[RPBE + harmonic transition-state theory on rescaled r²SCAN geometries and vibrations] Ag (Fm-3m), F diffusing interstitially (remark: not checked against measurements; most of the impurity would be trapped at vacancies, so a measured diffusivity would be lower): log₁₀ D (D in m²/s) at 100 °C = -9.3, log₁₀ D (D in m²/s) at 400 °C = -8.0, log₁₀ D (D in m²/s) at 800 °C = -7.4, Arrhenius activation energy E_a of diffusion at 400 °C = 0.21 eV, log10 D_0 (D_0 in m²/s, T = 400 °C) = -6.4
[scalar-relativistic r²SCAN] an isolated pair of neutral H and Sn atoms, lowest electronic state found, positive if the Sn end is positive: μ(R = 1.2 Å) = -1.20 D, μ(R = 1.3 Å) = -0.94 D, μ(R = 1.4 Å) = -0.67 D
[optB88-vdW//r²SCAN+rVV10] a-Si3N4 with 4.3 NH2/nm² and 4.3 NH/nm², reaction N-H* + Ru(EtCp)(dmpd) → N-Ru(dmpd)* + EtCpH (Ru(EtCp)(dmpd) = (2,4-dimethylpentadienyl)(ethylcyclopentadienyl)ruthenium) at a full inhibitor layer of acetylacetone (enol) (bound by Hacac + NH2* → C5H7O2* + NH3; 3.4 per nm²), cell footprint 1.16 nm² (remark: not checked against measurements; from a constrained structure, not a true saddle; its edge-sharing tetrahedra may be unusually reactive; one patch of a glass that a learned potential made; the slab has a lower form): saddle-point energy relative to the isolated reactants = 8.44 eV, E_TS − E_IS, with the adsorbed state as initial state (IS) = 9.38 eV, E_TS(inhibited) − E_TS(uninhibited), each at its best site = 7.61 eV
[r²SCAN ΔSCF on r²SCAN+rVV10 geometries] α-cristobalite SiO2(101) surface with 2.4 OSi(CH3)3 and 2.4 OH groups per nm², C atom (in C4H8O; bonded to 3 H and C) of reacted butanal (turned into C5H11O (with CH3 from the slab, on Si)), coverage = 0.61/nm2 (remark: not checked against measurements; one of several forms of this termination; other products may be lower): core-level C 1s binding-energy shift (relative to C bonded to 3 H and C in gaseous butanal) = -0.94 eV, initial-state part of the C 1s shift (relative to C bonded to 3 H and C in gaseous butanal) = -0.36 eV, final-state (screening) part of the C 1s shift (relative to C bonded to 3 H and C in gaseous butanal) = -0.58 eV
[B2GP-PLYP-D3(BJ)//ωB97X-D3(BJ)] gaseous AsH(OMe), name: hydrido(methoxo)arsenic (remark: not checked against measurements): vertical ionization energy = 8.06 eV, adiabatic ionisation energy = 7.87 eV, electron affinity at the fixed neutral geometry = 0.67 eV, AEA = 0.94 eV, vertical photodetachment energy of the anion = 1.12 eV
[DFT (r2SCAN)] non-crystalline InGaZnO4, O atom (bonded to 1 In and 3 Zn; 3.08 Å from the defect) at interstitial H (charge +1; as a hydroxyl; nearest metals Ga at 2.5 Å, In at 2.6 Å, In at 2.7 Å, In at 2.9 Å and Ga at 2.9 Å) (remark: such values missed their lab check; a learned potential made the glass; includes a lasting rearrangement of the glass): ¹⁷O quadrupole coupling C_Q (eQV_zz/h) = -1.09 MHz, electric-field-gradient (EFG) asymmetry η = 0.37
[DFT (r2SCAN)] single O2 molecule in an interstitial position in amorphous 5:1 In-Zn oxide, charge -2, as a peroxide ion, with O bonded to In at 2.30 Å, In at 2.34 Å, and O bonded to In at 2.21 Å, In at 2.23 Å, In at 2.52 Å (remark: a learned potential made the glass): internuclear separation of the bonded O–O pair = 1.479 Å, highest defect-mode frequency in the harmonic, fixed-host approximation = 863 1/cm, ⟨q_Bader⟩ of those O atoms = -0.71 e
[HSE06 on r²SCAN+rVV10 geometries] antipolar Hf0.5Zr0.5O2 (orthorhombic, Pbca, No. 61) with cation-site occupancies of 6.25% Al and 3.12% Si and a compensating O-site vacancy fraction of 1.56%, zero pressure, one Zr15Hf14Al2SiO63 SQS (remark: not checked against measurements; the polar phase is strongly distorted): HOMO offset relative to the polar orthorhombic Pca2_1 phase, with levels aligned at the anions = 0.13 eV, conduction band minimum relative to that of the polar Pca21 phase (aligned at the anions) = 0.17 eV
[DLPNO-CCSD(T)/CBS//B3LYP-D4 plus ωB97M-V/SMD solvation] Si–Cl bond cleavage in SiCl3-Cl by OH⁻ in aqueous solution, 1 M etchant, 3 more waters treated explicitly, associative channel (remark: this method missed its lab check): complexation free energy at 25 °C (reactant complex minus separated reactants) = 33.6 kJ/mol, ΔG_TS1 referenced to the separate reactants (Si–O bond making and H transfer, T = 25 °C) = 56.2 kJ/mol, free energy of the adduct intermediate relative to the isolated reactants at 25 °C = -92.0 kJ/mol, free energy of the second transition state (Si–Cl bond breaking) relative to the isolated reactants at 25 °C = -85.8 kJ/mol, product-complex free energy at 25 °C, referenced to the free reactants = -123.6 kJ/mol
[DFT (r2SCAN)] zinc-blende ZnS (F-43m), O migration by the vacancy mechanism, path: the lowest for long-range travel, on S's site, paired with a vacancy of S, charge 0 (remark: a rival form or path lies close; not checked against measurements): pressure derivative of the migration barrier, dE_m/dP = 40.3 Å^3, minimum ∂E_m/∂ε_biax over orientations, (001) plane, tensile strain positive = -221 meV/%, strain derivative of the migration barrier for biaxial strain in the (001) plane (tensile positive), maximum over orientations = -105 meV/%, min. dE_m/dε over orientations (uniaxial stress ∥ [110], tensile ε > 0) = -147 meV/%, (∂E_m/∂ε)_max over orientations, uniaxial stress along [110], tension positive = -41 meV/%
[PBEsol ΔSCF on r²SCAN geometries] monoclinic ZrO2, C–C defect pair (C_O–C_O), charge -2, on the O site with 4 Zr at 2.15 to 2.27 Å and the O site with 3 Zr at 2.05 to 2.16 Å, atom: C with 1 C at 1.52 Å and 4 Zr at 2.13 to 2.29 Å, part of the defect (remark: such values missed their lab check; less sure, as charge may have moved towards the hole): C 1s core-level binding energy shift relative to interstitial C in charge state +4 = -9.68 eV
[transition-state theory on r²SCAN+rVV10 (no better than guessing on published processes)] clean Ru(0001) surface versus an a-HfO2 surface with 6.7 OH groups per nm², initial uptake of dichlorobis(cyclopentadienyl)hafnium after the inhibitor acetylacetone (enol) (100 Pa; a full layer wherever it stays), 10 Pa precursor partial pressure (remark: this method missed its lab check on sticking probabilities; first steps on ideal surfaces, not a film's selectivity; one patch of a glass that a learned potential made; the limits are for a further step that takes 1 s or no time; this approach missed its lab check on selectivity; uptake on HfO2 is rough; uptake on Ru(0001) is rough): lower limit of log_10[R_uptake(Ru(0001))/R_uptake(HfO2)] at 350 °C = 9.2, orders of magnitude by which uptake on Ru(0001) is faster than on HfO2 at 350 °C, upper limit = 11.7
[RPBE//r²SCAN+rVV10] Si0.5Ge0.5(100)-(2×1), with one H on each dimer atom, etch step (*Ge)SiF3 + HF(g) → *GeH + SiF4(g) (HF breaking the last Si-Ge back bond; once the site has reacted with 2 HF), initial Si site coordination: 3 F at 1.58/1.59/1.59 Å + 1 Ge at 2.37 Å, A_cell = 1.22 nm² (remark: not checked against measurements; one random arrangement of the alloy): pre-reaction adsorption energy, negative for a bound state = -0.01 eV, E_rxn, isolated reactants to isolated products = -1.60 eV, energy of reaction from the isolated reactants to the adsorbed products, without desorption = -1.36 eV, desorption energy (E_des) of the gas-phase product = -0.24 eV
[B2GP-PLYP-D3(BJ)//ωB97X-D3(BJ)] gas-phase dissociation MgMe(OH) → Mg(OH) + CH3 (remark: not checked against measurements): 0 K bond dissociation energy = 2.65 eV
[scalar-relativistic Hartree-Fock] isolated neutral Zn–Mo diatomic system, lowest potential curve found, separated-atom asymptote set to zero (remark: not checked against measurements): E_int at R = 1.3 Å = 41.56 eV, E_int at R = 1.4 Å = 29.13 eV, E_int at R = 1.5 Å = 20.19 eV, E_int at R = 1.6 Å = 14.16 eV, E_int at R = 1.8 Å = 7.108 eV, E_int at R = 2 Å = 3.580 eV
[r²SCAN + harmonic transition-state theory] Si dangling bond (back-bonded to two Ge and one Si) near the HfO2/SiO2/Si0.75Ge0.25(001) interface with Si0.75Ge0.25 strained to Si, 0.6 Å into the Si0.75Ge0.25 from interface 4, the lower (001) face of Si0.75Ge0.25 against SiO2, total charge 0, reaction: Si-H → bare Si + H in a nearby bond (remark: one path at one site in one model; only H's modes are counted; no tunnelling; the same calculation in HSE06 missed its lab check): forward kinetic isotope effect, k_H/k_D, at 125 °C = 2.0, forward kinetic isotope effect, k_H/k_D, at 400 °C = 1.7, reverse H/D kinetic isotope effect at 125 °C = 2.0, reverse H/D kinetic isotope effect at 400 °C = 1.6
[DD-r²SCAN] 4H-SiC (P63mc), P–vacancy defect pair (P_Si–Vac_C), most favourable atomic arrangement for each defect charge (remark: not checked against measurements): lowest eigenvalue of the elastic dipole tensor in charge state 0 (positive for lattice expansion) = -19.6 eV, P_2 (q = 0), elastic dipole tensor eigenvalue with P_1 ≤ P_2 ≤ P_3 (positive for expansion) = -2.4 eV, maximum eigenvalue of the elastic dipole tensor P_ij for q = 0 (positive = expansive) = 12.7 eV
[scalar-relativistic r²SCAN] isolated neutral Mg–Re diatomic system, best candidate found for the electronic ground state: relative energy E_rel of the second-lowest vs. the lowest electronic configuration found at 0.4 Å = 0.44 eV, relative energy E_rel of the second-lowest vs. the lowest electronic configuration found at 0.45 Å = 0.12 eV, relative energy E_rel of the second-lowest vs. the lowest electronic configuration found at 0.5 Å = 0.40 eV, relative energy E_rel of the second-lowest vs. the lowest electronic configuration found at 0.6 Å = 0.29 eV, relative energy E_rel of the second-lowest vs. the lowest electronic configuration found at 0.7 Å = 0.61 eV, relative energy E_rel of the second-lowest vs. the lowest electronic configuration found at 0.8 Å = 0.16 eV
[harmonic transition-state theory on rev-vdW-DF2] SiI4(ads) → SiI3(ads) + I(ads) on NiSi(111) with mixed Ni/Si termination (remark: this method missed its lab check on barriers; the saddle is mainly another motion than the bond's breaking): log10(k_f/s⁻¹) at 200 °C = 12.4, log10(k_f/s⁻¹) at 300 °C = 12.4, log10(k_f/s⁻¹) at 400 °C = 12.4, common logarithm of the rate constant of the back reaction in s⁻¹ per site, at 300 °C and unit coverages = -4.8, log10 of the reaction probability per gas-surface collision at 300 °C = 0.0
[HSE06 on r²SCAN+rVV10 geometries] orthorhombic antipolar Hf0.5Zr0.5O2 (space group No. 61, Pbca) containing scandium on 6.25% of its cation sites and charge-balancing oxygen vacancies on 1.56% of its O sites, zero pressure, one Hf15Zr15Sc2O63 SQS (remark: not checked against measurements): HOMO offset relative to the polar orthorhombic Pca2_1 phase, with levels aligned at the anions = -0.10 eV, conduction band minimum relative to that of the polar Pca21 phase (aligned at the anions) = -0.01 eV
[r²SCAN+rVV10] (001)-oriented polar orthorhombic Hf0.5Zr0.5O2 (space group Pca2_1) between short-circuited (110)-oriented molybdenum electrodes, 8 cation planes thick, ordered alloy, bcc Mo strained to fit the film, abrupt single-domain model, polarization counted from cubic fluorite, with Ti in place of all the outermost cations at its top interface, polarized toward the top interface (remark: not checked against measurements): zero-field P_z of the mid-film structure (cubic fluorite reference) = 59.1 μC cm⁻², displacement field D in the middle of the film = 59.7 μC cm⁻², ε_zz at the film center (relative to bulk at the same in-plane lattice) = -0.3 %, mean bulk cation–anion polar displacement along the out-of-plane direction = 0.29 Å
[hybrid DFT (HSE06)] MgO, B–F defect pair (B_Mg–F_O), most favourable atomic arrangement for each defect charge (remark: not checked against measurements): (+1/+2) CTL above the VBM = 5.20 eV, pressure derivative of the (+2/+1) level position above the valence-band maximum = -15 meV/GPa, pressure dependence of the (+2/+1) level depth below E_C, d(E_C − E_T)/dP = 80 meV/GPa
[r²SCAN-D4/SMD//B3LYP-D4 with 12 explicit outer waters] aqueous-phase complex formation equilibrium [Al(H2O)6]³⁺ + NO2⁻ ⇄ [Al(NO2)(H2O)5]²⁺ + H2O, ligand, in any protonation state: nitrite (remark: the same calculation in ωB97M-V/SMD missed its lab check; the method's mean absolute error on like measurements is 1.9 log units): lg K for complex formation at 25 °C = 1.9
[DFT (r2SCAN)] amorphous mixed oxide of indium, gallium and zinc in the atomic proportions 1:3:6, In atom (bonded to 5 O; 3.81 Å from the defect) at an O vacancy holding one H (charge -1; as H on metal; the missing O was bonded to 1 Ga and 3 Zn; nearest metals Zn at 1.4 Å, Zn at 1.4 Å, Zn at 1.6 Å, Zn at 3.4 Å and Zn at 3.4 Å) (remark: such values missed their lab check, which had only other elements; a learned potential made the glass; metals trap two of the electrons, and in HSE06 such forms are almost never as stable as charge +1): nuclear quadrupole interaction constant C_Q(¹¹⁵In) = 217 MHz, electric-field-gradient (EFG) asymmetry η = 0.68